Calculated properties

Formula & Space group & System & Theory & Remark & Result \\
\hline
C$_4$H$_{14}$I$_2$CoN$_2$O$_6$ & P2$_1$/c & - & PBEsol+DMFT & - & largest paramagnetic-state d-shell local moment at long times 2.862 μB; maximum instantaneous local moment of a d shell 2.886 μB \\
SnGe$_2$STe$_2$ & P$\bar{3}$m1 & pressure: 2 GPa & r2SCAN meta-GGA & - & lattice parameter along the a axis 4.130 angstrom; cell parameter along the c axis 10.14 angstrom; density ρ 6.114 g/cm^3; avg. NN distance r$_{NN}$ 2.871 angstrom; smallest first-neighbour distance of tin 3.103 angstrom; longest Sn bond length in the first coordination shell 3.103 angstrom \\
Ag$_2$CuIn$_4$ & C2/m & pressure: 1 GPa & DFT (PBEsol) & - & calculated bandgap 0.00 eV \\
K$_5$CuSb$_2$ & R$\bar{3}$m & - & DFT (PBEsol) & doubtful & hole eff. mass (directional harmonic avg.) 1.044 mₑ \\
V2Pt2Se5Te3 & P3m1 & on the lattice of Ta2Pt2Se5Te3 & r²SCAN+rVV10 & - & spin polarization around the Fermi energy 65.23 %; max. atomic spin moment m$_s$ 1.613 μB \\
MgSn2ZnTe4 & P2/m & - & DFT (PBEsol) & - & volume per atom 27.6 Å3/atom \\
LiNi$_5$ & P$\bar{6}$2m & - & MACE-MPA-0 (machine-learned potential) & - & bulk modulus 144 GPa \\
W$_2$Re$_2$S$_3$Te$_5$ & P3m1 & - & r²SCAN+rVV10 & doubtful & volume per atom 22.6 Å3/atom \\